r2SCAN meta-GGA run on Y3Cu11 (space group Immm) finished: shear modulus = 36 GPa, Young's modulus = 97 GPa
DFT (PBEsol) run on La6As5Se (space group C2/m) finished: shear modulus = 43 GPa, Young's modulus = 107 GPa
r2SCAN meta-GGA run on Gd3Pt (space group Pnma) finished: shear modulus = 23 GPa, Young's modulus = 60 GPa
r2SCAN+rVV10 run on CsInTe (space group Pnma) finished: shear modulus = 8 GPa, Young's modulus = 20 GPa
r2SCAN+rVV10 run on Rb2Ag2ZrS4 (space group C222) finished: shear modulus = 15 GPa, Young's modulus = 37 GPa
r2SCAN meta-GGA run on Hf3Zr9O4 (space group R32) finished: shear modulus = 71 GPa, Young's modulus = 182 GPa
r2SCAN meta-GGA run on Sr7GaRu8F48 (space group P1) finished: shear modulus = 15 GPa, Young's modulus = 39 GPa
r2SCAN+rVV10 run on SrFeTeO6 (space group C2) finished: shear modulus = 47 GPa, Young's modulus = 122 GPa